Computed values

r2SCAN run on InS (indium sulfide) [#58], (010) face, outermost layer S, subsurface In, from the bulk band edges finished: ionization potential = 6.80 eV
HSE06 run on KCuZrSe3 (potassium copper zirconium selenide) [#63], (001) face, outermost layer half a plane of KCuSe, subsurface Se, from the bulk band edges finished: ionization potential = 4.91 eV
HSE06 run on AgAuP3 (silver gold phosphide) [#12], (111) face, outermost layer half a plane of Ag, subsurface P, from the bulk band edges finished: ionization potential = 5.14 eV
HSE06 run on (010) double perovskite YSr2SbO6 surface, outermost layer O, subsurface O and SrO, from the bulk band edges finished: ionization potential = 7.36 eV
r2SCAN run on MgZnS2 (magnesium zinc sulfide) [#26], (100) face, outermost layer MgS, subsurface ZnS, from the bulk band edges finished: ionization potential = 6.17 eV
HSE06 run on Na2MgSn intermetallic [#194], (10-10) face, outermost layer half a plane of Mg, subsurface Na2Sn, from the bulk band edges finished: ionization potential = 2.84 eV
r2SCAN run on Tb3Cu3Sb4 [I-43d], (110) surface, ending in half a plane of TbCu over Sb, from the bulk band edges (remark: 4f levels left out) finished: ionization potential = 3.84 eV
r2SCAN run on (010) double perovskite NbInSr2O6 surface [#14], outermost layer O, subsurface O, from the bulk band edges finished: ionization potential = 6.98 eV
r2SCAN run on (100) BaSi2O2N2 surface [#60], outermost layer half a plane of Ba, subsurface O, from the bulk band edges finished: ionization potential = 2.57 eV
HSE06 run on (210) Al4Sb3As surface [#215], outermost layer Al, subsurface 2 Sb, from the bulk band edges finished: ionization potential = 5.11 eV
r2SCAN run on MgZn3S4 (magnesium zinc sulfide) [#215], (210) face, outermost layer half a plane of Zn, subsurface half a plane of S, Zn (out of MgZn) and 2 S, from the bulk band edges finished: ionization potential = 6.18 eV
HSE06 run on Sc2Se3 (scandium selenide) [#70], (010) face, outermost layer Sc2Se3, subsurface Sc2Se3, from the bulk band edges finished: ionization potential = 5.71 eV